{"compound": "monoclinic HfO2", "system": "defect pair of C incorporated on the O sublattice and an O vacancy, on the O site with 4 Hf neighbours at a mean 2.20 Å and the O site with 3 Hf neighbours at a mean 2.08 Å, net spin 1 μB at charge -1 and 0 μB at charge -2, in a metastable form at charge -2", "method": "r2SCAN meta-GGA", "remark": "such barriers missed their lab check, and real ones can be far lower", "classical electron capture barrier at charge -1 from the configuration coordinate diagram [eV]": 0.07, "electron capture barrier from Marcus theory (initial charge state -1) [eV]": 0.07}
{"compound": "amorphous GeO2", "system": "one HF molecule, at one cell's bottleneck, in a ring of 11 Ge and 11 O atoms, centred 2.02 Å from the nearest atom of the undisturbed glass, closest contact H to O 1.41 Å", "method": "transition-state theory on r²SCAN+rVV10", "remark": "not checked against measurements; a learned potential made the glass; uncertain by an order of magnitude or more; a real film may be far more permeable", "common logarithm of that cell's permeation coefficient in mol/(m s Pa) for a dilute gas at 200 °C": -17.5, "common logarithm of that cell's permeation coefficient in mol/(m s Pa) for a dilute gas at 400 °C": -16.8}